Calculated properties

crystal & space group & system & theory & remark & result \\
\hline
m-hafnium oxide & - & Al replacing Hf paired with interstitial Cu, charge -2, atom: O with 1 Al at 1.87 Å, 1 Cu at 2.01 Å and 2 Hf at 2.13 to 2.16 Å, 1.9 Å from the defect & HSE06 ΔSCF on r2SCAN geometries & such values missed their lab check & O 1s core-level shift relative to the same site in the perfect crystal -0.64 eV; O 1s core-level binding energy shift relative to the average over O sites in the perfect crystal -0.90 eV \\
the gas-phase dissociative ionization e⁻ + TiCl3(SMe) → TiCl3 + SMe⁺ (rearranged) + 2 e⁻ & - & - & B2GP-PLYP-D3(BJ)//ωB97X-D3(BJ) & not checked against measurements & 0 K thermochemical limit for the reaction 10.85 eV \\
OH/H-terminated GaAs(110) (one OH on each surface Ga, one H on each surface As) & - & band of the O-H stretch of OH bonded to Ga (4 modes per cell) at the reacting site before the step O-H* + SiMe3(NMe2) → O-SiMe3* + HNMe2, in-plane cell area of 1.4 nm² & PBEsol & - & intensity-weighted band centre (harmonic) 3680 cm-1 \\
La-doped Pbcn HfO$_2$ (6.25 cat.% La) with compensating O vacancies on 1.56% of O sites & - & in-plane cell vectors of the polar phase's (111) plane scaled by +1% biaxial strain, own orientation of lowest energy, one special quasi-random Hf$_{30}$La$_2$O$_{63}$ cell & r2SCAN & not checked against measurements & theoretical electronic band gap (counting any defect levels) 4.00 eV \\
wurtzite AlN & P63mc & Zn on Al's site next to a vacancy of N, charge -1, spin 1/2, about Cs symmetry, nucleus: Al with 4 N at 1.87 to 1.89 Å, 3.05 Å from the atom with the most spin & DD-PBE0 on HSE06 geometries & - & ²⁷Al quadrupolar coupling constant 0.71 MHz; atomic spin population (Voronoi partitioning) 0.008 electrons \\
short-circuited Rh/o-Hf$_{0.5}$Zr$_{0.5}$O$_2$/Rh heterostructure (polar Pca2_1 phase, all layers (111)-oriented) & - & 6 cation planes thick, ordered alloy, fcc Rh strained to fit the film, abrupt single-domain model, polarization counted from cubic fluorite, with 1/2 O added and 1/2 H added for each outermost cation at its top interface, at the top electrode & PBEsol with a finer k-mesh on r2SCAN+rVV10 geometries & the same calculation in r2SCAN+rVV10 missed its lab check; includes any change in the interface's bonding & switching-induced shift of the electron injection barrier (P away from minus toward the electrode) -0.21 eV \\
sphalerite zinc selenide & - & vacant Zn lattice site, -2 charge state, 1 × 10²⁰ defects per cm³, at 300 K within the relaxation time approximation, excluding scattering by free carriers & PBEsol (partly with r2SCAN force constants) + T-matrix and Boltzmann transport & the same calculation in r2SCAN missed its lab check on dopants that give free carriers; the defect's scattering is probably a little low; a lower structure may have been missed; this charge state may not be the stable one & phonon frequency at 50% cumulative lattice thermal conductivity 1.0 THz; phonon MFP at 50% thermal conductivity accumulation 170 nm \\
Pca2_1 ZrO$_2$ (100) slab in vacuum (6 cation layers) & - & polar c axis, coverage of 2 HF per 26 Å² on each face & PBEsol on r2SCAN+rVV10 geometries & not checked against measurements; the bare film is only metastable & integral adsorption energy per HF, starting from the uncovered film (negative for exothermic uptake) -1.815 eV \\
β-silicon nitride & - & antisite Si on the N sublattice paired with interstitial H, N site, CN = 3 (Si), d$_{avg}$ = 1.74 Å, M = 1 μB (q = -1), 0 μB (q = -2), metastable at q = -2 & HSE06 & one charge is never the lowest (negative U); the pair isn't bound at some charges; such energies were too low in their lab check & vertical emission energy for radiative electron capture at charge state -1 0.32 eV; vertical optical ionization energy, electron to the conduction band, initial charge state -2 2.50 eV; vertical emission energy for recombination of a valence band hole with the defect in charge state -2 3.27 eV; vertical photoionization energy for hole emission from charge state -1 5.45 eV \\
amorphous In-Ga-O with In:Ga = 1:1 & - & O atom (neighbours Ga at 1.84 Å (which has 2 O), Ga at 1.86 Å (4 O), In at 2.15 Å (6 O); 2.94 Å from the defect) at an O vacancy holding one H (charge 0; as H on metal; the missing O was bonded to 3 In and 1 Ga; nearest metals Ga at 1.7 Å, In at 2.2 Å, In at 2.7 Å, In at 2.8 Å and Ga at 3.5 Å) & LAK on r2SCAN geometries & not checked against measurements; a learned potential made the glass; this form is never the stable one in HSE06 & isotropic component of the ¹⁷O hyperfine tensor -75.0 MHz; smallest-magnitude ¹⁷O A-tensor principal component -65.5 MHz; ¹⁷O hyperfine tensor eigenvalue of second-largest magnitude -65.8 MHz; largest-magnitude principal value of the ¹⁷O hyperfine tensor -93.7 MHz \\
interstitial H in amorphous In-Ga-Sn-O with an In:Ga:Sn atomic ratio of 4:1:1 & - & model 4 (155 atoms/cell), Fermi level at E$_C$, reservoir ½H$_2$ & HSE06 (relaxed in HSE06) & a learned potential made the glass; the activation energy is too high, to judge by measurements on In-Ga-Zn oxides & combined formation (lowest) and long-range migration energy, E$_f$ + E$_b$, in the +1 charge state -0.02 eV \\
amorphous In-Ga-Zn oxide (In:Ga:Zn = 1:1:2) & - & O atom (bonded to 1 Ga and 3 Zn; 3.01 Å from the defect) at an O vacancy (charge +2; the missing O was bonded to 2 Ga and 1 Zn; nearest metals Zn at 2.6 Å, Ga at 2.9 Å, Ga at 3.0 Å, Zn at 3.1 Å and Zn at 3.2 Å) & HSE06 on r2SCAN geometries & such values missed their lab check; a learned potential made the glass; includes a lasting rearrangement of the glass & ¹⁷O quadrupolar coupling constant C_Q -2.94 MHz \\